First-principles data

Ag2In2Si (Cm, monoclinic) | GGA-PBEsol | mean distance from the Si site to its 12 nearest neighbours 3.026 Å
Mg2HgIn2Si (Pm) | GGA-PBEsol | mean distance from the Si site to its 12 nearest neighbours 3.215 Å